{"compound": "a-HfO₂ with a surface OH coverage of 6.7 per nm²", "system": "full inhibitor layer of imidazole (bound by imidazole + OH* → C3H3N2* + H2O), grafting density 3.3 molecules/nm², 1.19 nm² simulation cell", "method": "r²SCAN+rVV10", "remark": "one patch of a glass that a learned potential made; some protons have moved; the full layer is unfavourable at 200 °C and 100 Pa", "mean surface-adsorbate N-Hf bond length [Å]": 2.37, "mean surface-adsorbate C-Hf bond length [Å]": 2.75, "mean Q_Bader of a molecule's largest adsorbed fragment [e]": -0.52, "difference in cell dipole moment, inhibited minus uninhibited surface (positive if its positive end points outward) [e Å]": 0.01}
{"compound": "clean amorphous InGaZnO₄ surface", "system": "C atom (bonded to 3 H and N; one of 8 alike) of intact adsorbed Hf(NMe2)4, adsorbate coverage of 0.86 per nm²", "method": "HSE06 ΔSCF on r²SCAN+rVV10 geometries", "remark": "its lab check passed, but had no case like this; one small patch, and a learned potential made the glass; partly dissociated, with a bond stretched by over 18%", "BE(C 1s) relative to E_vac of the surface prior to adsorption (single-line experimental calibration) [eV]": 291.56}
{"compound": "porous organosilicate glass (SiCOH) with a CH3:Si ratio of 2:3 (Si₂₇C₁₈O₄₅H₅₄ model)", "system": "one HF molecule, at the migration bottleneck of one glass model, centred 2.26 Å from the nearest atom before gas insertion, tightest contact 2.10 Å from guest H to host H", "method": "PBE0-D3(BJ) on r²SCAN+rVV10 geometries", "remark": "not checked against measurements; the glass is a bond-switching model; one of the path's saddles is unconfirmed, so the barrier may be too low; a lower path may be missing", "permeation activation energy EP (maximum along the most favorable pathway through the glass, measured from the free gas) [eV]": -0.22, "bottleneck energy of the easiest diffusion path through the glass, relative to the most stable site [eV]": 0.25}
{"compound": "cubic cobalt disilicide", "space_group": "Fm3̄m", "system": "freestanding 1.84-nm-thick (111)-oriented thin film, 18-atomic-layer slab, both surfaces Si-terminated, unrelaxed spacing of 0.77 Å to the subsurface Co layer, ordered H adlayer (8.2 atoms/nm²) on the top surface, T = 300 K, transport along [101̄]", "method": "DFT-r2SCAN", "remark": "not checked against measurements", "ballistic conductance per unit width [G₀/nm]": 16.4, "G_ballistic/A [×10¹⁵ S/m²]": 0.690, "bulk-normalized ballistic conductance per area": 0.863, "ratio of electrical conductivity to that of the bulk for a common constant relaxation time": 0.675, "ballistic conductance normalised by that of the bare film for the same transport direction": 0.843}
{"compound": "amorphous mixed oxide of indium, gallium and zinc in the atomic proportions 2:1:3", "system": "In atom (neighbours O at 2.12, 2.13, 2.13, 2.16 and 2.18 Å; nearest metal Zn at 3.13 Å; 4.85 Å from the defect) at an O vacancy (charge +1; the missing O was bonded to 3 In and 1 Zn; nearest metals Zn at 1.9 Å, In at 2.1 Å, In at 2.6 Å, In at 2.6 Å and In at 3.2 Å)", "method": "DFT-r2SCAN", "remark": "a learned potential made the glass; it may ionize in a larger cell; this form is never the stable one in HSE06", "s-channel spin population in the atom's projector augmented-wave sphere [electrons]": 0.003, "np↑ − np↓ within the atomic PAW sphere [electrons]": 0.002, "local d spin magnetization in the PAW sphere [electrons]": 0.001}
{"compound": "tetragonal copper dialuminide", "space_group": "I4/mcm", "system": "freestanding [110]-oriented nanowire, 0.95 nm in diameter,, wire stoichiometry Al₂₈Cu₁₄, 42 atoms in the 1D unit cell", "method": "DFT-r2SCAN", "N_broken/N_bulk for bonds no longer than 3.06 Å in the ideal cut [%]": 24, "proportion of under-coordinated atoms in the unrelaxed, as-cut geometry [%]": 76}
{"compound": "CH₃CH₂CH₂CH₃ adsorbed on the N/Ti termination of TiN(100)", "method": "RPBE//rev-vdW-DF2", "remark": "the same calculation in rev-vdW-DF2 missed its lab check", "E_ads (negative if bound) [eV]": 0.30, "formation energy referenced to gas-phase CH₄ and H₂ [eV]": 2.69}
{"compound": "otherwise H-terminated Si(001)-(2×1) with nonrebonded SB steps", "system": "reaction SiH3* + H* → SiH2* + H2(g) (elimination from an adsorbed fragment; the group's H leaves with the other site's H) at two neighbouring atoms of a step's edge (Si-SiH3 and Si-H), 4.73 nm² slab cell", "method": "RPBE//r²SCAN+rVV10", "remark": "not checked against measurements", "forward reaction barrier, Ea,fwd [eV]": 2.49}
{"compound": "alpha-quartz silicon dioxide", "system": "Fe_Si, charge -2, spin 2, about C2 symmetry, nucleus: O with 2 Si at 1.61 to 1.65 Å, 4.35 Å from the atom with the most spin, mean of 2 alike", "method": "DFT-HSE06", "¹⁷O principal hyperfine coupling constant (smallest in magnitude) [MHz]": -0.19, "¹⁷O principal hyperfine coupling constant (middle by magnitude) [MHz]": -0.24, "principal component of A(¹⁷O) with the largest absolute value [MHz]": -0.76, "core spin-polarisation contribution to A_iso(¹⁷O) [MHz]": 0.06}
{"compound": "aqueous cleavage of the Zn-O bond of Zn(OH)(H2O)2-OIn(OH)2(H2O) (a cluster model of an oxide of In, Ga, Zn or Sn, such as IGZO or ITO) by oxalic acid", "system": "plus 3 explicit H2O, etchant conc. 1 M, route beginning with attachment of the incoming group to the metal", "method": "r²SCAN-D4/SMD//B3LYP-D4", "remark": "this method missed its lab check; includes the metal's uptake of water; the metal may hold too few waters; forms with a further bridge, which can be much lower, were left out", "relative Gibbs energy of the pre-reactive complex (25 °C, separated reactants as zero) [kJ mol⁻¹]": -62.6, "ΔG_TS1 relative to the sum of the isolated reactants (Zn–O bond making, T = 25 °C) [kJ mol⁻¹]": -58.1, "free energy of intermediate 1 (bond not yet cleaved, new ligand other than water bound to the metal) at 25 °C with respect to the separated reactants [kJ mol⁻¹]": -79.2, "relative Gibbs energy ΔG of INT2 (bond uncleaved, incoming non-water group bound to the metal, 25 °C, separated reactants as zero) [kJ mol⁻¹]": -104.6, "ΔG of the product complex vs. separated reactants (25 °C) [kJ mol⁻¹]": -74.2}
{"compound": "two-atom system of uncharged C and Fe in free space", "system": "most stable electronic state found, E = 0 for the dissociated atoms", "method": "scalar-relativistic CCSD(T)", "remark": "not checked against measurements", "interaction energy at a separation of 0.1 Å [eV]": 11117.7, "interaction energy at a separation of 0.125 Å [eV]": 7753.6, "interaction energy at a separation of 0.15 Å [eV]": 5654.0, "interaction energy at a separation of 0.2 Å [eV]": 3240.3, "interaction energy at a separation of 0.25 Å [eV]": 1993.2, "interaction energy at a separation of 0.3 Å [eV]": 1303.1}
{"compound": "clean GaAs(001)-β2(2×4)", "system": "reaction Al(CH3)3(g) → Al(CH3)2* + CH3* (dissociative adsorption) at the two atoms of one dimer (bare As and bare As), one of the top dimers, in-plane cell area 2.55 nm²", "method": "transition-state theory on HSE06-D3(BJ)//r²SCAN+rVV10", "remark": "r2SCAN+rVV10 missed its lab check on barriers; a higher saddle may lie on the way", "log10 of the reaction rate per free site in s⁻¹ from the gas at 1 Torr and 400 °C": -4.2, "log10 of the reaction rate per free site in s⁻¹ from the gas at 1 Torr and 550 °C": -3.3, "log10 of the reaction rate per free site in s⁻¹ from the gas at 1 Torr and 700 °C": -2.6, "log10 of the surface reaction rate constant in s⁻¹, starting from the adsorbed state, at 400 °C": -0.8, "log10 of the surface reaction rate constant in s⁻¹, starting from the adsorbed state, at 550 °C": 1.8, "log10 of the surface reaction rate constant in s⁻¹, starting from the adsorbed state, at 700 °C": 3.6}